Calculated properties

r2SCAN+rVV10 gives the reaction La-O-H* + SiH(NMe2)3 → La-O-SiH(NMe2)2* + HNMe2 (next cycle's ligand exchange; following O-H* + LaCp3 → O-La(C5H5)2* + CpH and then O-La(C5H5)2* + H2O → O-La(C5H5)(OH)* + CpH and then O-La(C5H5)(OH)* + H2O → O-La(OH)2* + CpH; the grafted La is bonded to two O and two OH of the surface) on SiO2(101) (α-cristobalite, 4.9 single silanols/nm²) (1.63 nm² cell) (remark: not checked against measurements; the reference surface relaxed to a lower form; the starting fragment isn't quite the equation's) an adsorption energy before reaction (negative if bound) of -1.46 eV and a reaction energy (from the separated reactants to the separated products) of -0.93 eV.